Simulation summary

DFT-r2SCAN run on ScCo4Zn8 (space group I4/mmm) finished: volume per atom = 14 Å³/atom
DFT-r2SCAN run on tetragonal Ag2Ba2TeSF2 (space group P4mm) finished: volume per atom = 23 Å³/atom
DFT-r2SCAN run on tetragonal MnCrV2 (space group P4/mmm) finished: volume per atom = 13 Å³/atom
DFT-r2SCAN run on triclinic Al3Zn2Au5 (space group P-1) finished: volume per atom = 17 Å³/atom
DFT-r2SCAN run on Sc2MgS (space group R-3m) finished: volume per atom = 22 Å³/atom
DFT-r2SCAN run on hexagonal Zr4C2SbS (space group P-6m2) finished: volume per atom = 17 Å³/atom
DFT-r2SCAN run on tetragonal CuZrGe2 (space group P4/nmm) finished: volume per atom = 16 Å³/atom
DFT-r2SCAN run on orthorhombic CoSmSb3 (space group Pbcm) finished: volume per atom = 23 Å³/atom